First-principles data

NdRh2Si2 (I4/mmm) | r2SCAN | E_form: -1.16 eV per atom
NiMnSe3 (P-3m1) | r²SCAN+rVV10 (remark: the magnetic order is undecided) | maximum local magnetic moment: 3.81 μB | magnetization: 0.42 T | modulus of the electron spin polarization P(E_F): 37 % | magnetic energy difference ΔE = E_other − E_FM (lowest-energy other order): 1 meV per magnetic atom
ScAsO4 (Cmcm) | r2SCAN | E_form: -2.40 eV per atom
U4FeSi3 (I4/mcm) | r2SCAN | D_calc: 12.18 g/cm³ | E_coh: 5.21 eV per atom | density of states at the Fermi level: 1.27 per eV per atom
AgCuSe (C2/m) | r²SCAN+rVV10 | D_calc: 8.07 g/cm³ | ΔE vs. competing phases: 46 meV atom⁻¹ | E_coh: 3.43 eV per atom | density of states at the Fermi level: 0.07 per eV per atom; vs measured: AgCuSe (eucairite (orthorhombic)): density = 7.887 g/cm³ (298 K, X-ray diffraction)
TiNb2MoC4 (P3m1) | r2SCAN | V/N: 10.7 Å3/atom
Y2NiZnSi2 (Pmm2) | r2SCAN | B_0: 101 GPa
CsGaTe3 (P2_1/c) | r²SCAN+rVV10 | total magnetic moment per atom: 0.00 Bohr magnetons per atom
CuTeI (P4_1) | r²SCAN+rVV10 | E_form: -0.08 eV per atom
vacancy-ordered double perovskite Cs2TeCl6 | DD-RSH-CAM with spin-orbit coupling | calculated lowest direct band-to-band transition energy minus band gap in DD-RSH-CAM: 0.25 eV
HgPtO2 (P2_1/c) | HSE06 | calculated E_g^dir: 2.23 eV
Cs3PdBr (Cmcm) | optB86b-vdW | E_form: -0.68 eV per atom
ThPdSn (Pnma) | r2SCAN | V/N: 23.7 Å3/atom
Li3CrO4(OH) (R3m) | r²SCAN+rVV10 | E_form: -2.00 eV per atom
Li3TaS4 (P4_2/nmc) | r2SCAN | total magnetic moment per atom: 0.00 Bohr magnetons per atom
La3TeS2Br3 (P2_1/m) | r²SCAN+D4 | D_calc: 4.89 g/cm³ | ΔE vs. competing phases: 30 meV atom⁻¹